Compound	Case	Method	Remark	log₁₀ of the uptake-rate ratio of TiN(100) to Al2O3 at 150 °C
TiN(100) (bare) versus OH-terminated a-Al2O3 at 7.2 per nm²	initial uptake of bis(ethylbenzene)molybdenum after the inhibitor butylphosphonic acid (100 Pa; a layer with a one-molecule gap in each cell wherever it stays), precursor pressure of 10 Pa	transition-state theory on r2SCAN+rVV10 (no better than guessing on published processes)	this method missed its lab check on sticking probabilities; first steps on ideal surfaces, not a film's selectivity; one patch of a glass that a learned potential made; the slab has a lower form; this approach missed its lab check on selectivity; uptake on TiN(100) may be too low	-9.1